Formula  Case  Functional  Remark  ε(0)
Y<sub>2</sub>CdS<sub>4</sub> thiospinel  +1.5% equibiaxial strain in (001)  DFT (PBEsol)  doubtful  14.6